Computed values

Ti substituting for Sc (site 1 of 3) in Sc5In2N7 (space group R-3m) (20% Ti) was studied in DFT-PBEsol (remark: doubtful), where its total spin magnetic moment of the cell equals 0.110 μB and its maximum local spin moment equals 0.070 μB. Zr substituting for Sc (site 2 of 2) in ScAlO3 (space group R3) (1 in 8) was studied in DFT-r2SCAN, where its total spin magnetic moment of the cell equals 1 μB and its maximum local spin moment equals 0.382 μB. Within DFT-PBEsol, a neutral C self-interstitial ($\mathrm{C_{i}}$) in trigonal C$_5$Si (space group P3m1) (under +0.75% of biaxial strain in the (0001) plane ({111} on the underlying cubic axes), 54-atom cell) (remark: doubtful) is found to have a total spin magnetic moment of the cell of 0.324 μB and a maximum local spin moment of 0.108 μB. Within rSCAN, a neutral Sn monovacancy (VSn) in orthorhombic ordered Sn$_{0.5}$Ge$_{0.5}$O$_2$ (space group Pmn2$_1$) (24-atom cell) is found to have a total spin magnetic moment of the cell of 4 μB and a maximum local spin moment of 0.636 μB. A Mn-on-Sc substitution (MnSc) in a sheet of ScBiSb$_2$Se$_6$ (1 in 4) was studied in DFT-PBEsol, where its total spin magnetic moment of the cell equals 4 μB and its maximum local spin moment equals 3.516 μB. C substituting for N (site 2 of 3) in Al5GaN6 (space group P31m) (16.7% C) was studied in DFT-PBE, where its total spin magnetic moment of the cell equals 1 μB and its maximum local spin moment equals 0.267 μB. A neutral P monovacancy (VP) (site 4 of 6) in trigonal gallium aluminum phosphide Ga$_2$AlP$_3$ (space group P3m1) (36-atom cell) was studied in DFT-PBEsol (remark: doubtful), where its total spin magnetic moment of the cell equals 0.250 μB and its maximum local spin moment equals 0.023 μB. A N-on-O substitution (NO) (site 3 of 4) in monoclinic ordered YTa$_{0.5}$Nb$_{0.5}$O$_4$ (space group P2) (6.25% N) was studied in mBJ, where its total spin magnetic moment of the cell equals 1 μB and its maximum local spin moment equals 0.564 μB. A neutral Ga-on-S antisite (GaS) in a sheet of gallium sulfide GaS (36-atom cell) was studied in DFT-PBE (remark: doubtful), where its total spin magnetic moment of the cell equals 1 μB. Within PBE+D3(BJ), As substituting for Te (site 1 of 2) in In3GaTe2Se2 (space group P3m1) (1 in 8) (remark: doubtful: the moment doesn't fit the electron count, so bands are partly filled on this k-mesh) is found to have a total spin magnetic moment of the cell of 0.783 μB and a maximum local spin moment of 0.062 μB. Within PBEsol+D3, monoclinic Si$_6$CN$_7$ (space group Pm) (middle pair) (remark: doubtful: the moment doesn't fit the electron count, so bands are partly filled on this k-mesh) is found to have a total spin magnetic moment of the cell of 1.499 μB and a maximum local spin moment of 0.651 μB. A neutral P monovacancy (VP) (site 3 of 6) in trigonal indium gallium aluminum phosphide InGa$_3$Al$_2$P$_6$ (space group P3m1) (36-atom cell) was studied in LAK, where its total spin magnetic moment of the cell equals 1 μB and its maximum local spin moment equals 0.159 μB. A neutral Zn monovacancy (VZn) in tetragonal zinc sulfide ZnS (space group I$\bar{4}$m2) (under -1% of biaxial strain in the (001) plane, 32-atom cell) was studied in DFT-PBEsol (remark: doubtful: the moment doesn't fit the electron count, so bands are partly filled on this k-mesh), where its total spin magnetic moment of the cell equals 0.882 μB and its maximum local spin moment equals 0.072 μB. A N-on-O substitution (NO) (next to 1 Mg and 4 Zn) in trigonal magnesium zinc oxide Mg$_2$ZnO$_3$ (space group P$\bar{3}$m1) (16.7% N) was studied in revPBE (remark: doubtful: the moment doesn't fit the electron count, so bands are partly filled on this k-mesh), where its total spin magnetic moment of the cell equals 0.744 μB and its maximum local spin moment equals 0.412 μB. Within PBE+D3(BJ), a S-on-N substitution (SN) in wurtzite BN (1 in 36) (remark: doubtful: the moment doesn't fit the electron count, so bands are partly filled on this k-mesh) is found to have a total spin magnetic moment of the cell of 0.771 μB and a maximum local spin moment of 0.127 μB. A Mn-on-Ag substitution (MnAg) in rhombohedral AgHF$_2$ (space group R$\bar{3}$m) (1 in 8) was studied in DFT-PBEsol (remark: doubtful: the moment doesn't fit the electron count, so bands are partly filled on this k-mesh), where its total spin magnetic moment of the cell equals 5.089 μB and its maximum local spin moment equals 4.180 μB.